Computed values

MACE-MPA-0 (machine-learned potential) run on Ni₂GeO₄ (Fd3̄m, No. 227), +3% uniaxial strain along [110], other dimensions held finished: energy relative to the unstrained cell = 9.137 meV/atom, uniaxial stress, positive in tension = 9.273 GPa
r²SCAN+rVV10 run on CdFe₂O₄ (Imma, No. 74) finished: magnetic moment = 0.00 μB per atom
AM05 run on PdFe₂Te₄ (C2/m, No. 12), spins parallel finished: magnetic moment = 0.29 μB per atom
DFT-r2SCAN run on Pd₂PtC₂ (C2, No. 5) finished: volume = 12.5 Å³ per atom
DFT-PBEsol run on MgFe₂Pd₉ (P4/mmm, No. 123) finished: magnetic moment = 0.69 μB per atom
DFT-HSE06 run on Ru3Si2B2 (Cmmm) finished: formation energy = -0.34 eV per atom
DFT-PBEsol run on Ti₅WNi₄ (P4/mmm, No. 123) finished: density = 8.036 g/cm³, mean distance to the nearest neighbour = 2.598 Å, lattice constant a = 3.090 Å, lattice constant c = 14.24 Å, mean distance from the Ni site to its 8 nearest neighbours = 2.595 Å
PET-OMat-S (machine-learned potential) run on LaGdNi₄Ga₂ (P6̄m2, No. 187), at 12 GPa finished: volume = 15.7 Å³ per atom
HISS run on Li3TaNb2Co3Al3 (Cc) (remark: doubtful: it includes the strain energy of another functional's geometry) finished: energy relative to the Imm2 order with 100% unlike pairs = 167.0 meV/atom
MVS run on CsKCa2Sb2 (P4mm) finished: onset of strong absorption (10 per μm) = 2.802 eV, reflectance at 589 nm = 20.37 %, refractive index at 589 nm = 2.645, extinction coefficient at 589 nm = 0.000, refractive index at 193 nm = 1.046, extinction coefficient at 193 nm = 0.971
DFT-r2SCAN run on K₂AgCl (Cmcm, No. 63), +4.5% shear strain between [001] and [100] finished: energy relative to the unstrained cell = 2.620 meV/atom, shear stress = 0.549 GPa
DFT-PBEsol run on cubic SrSnO3 (Pm-3m), -1.5% biaxial strain in the (111) plane (remark: doubtful) finished: hole mass (harmonic mean over directions) = 1.000 m_e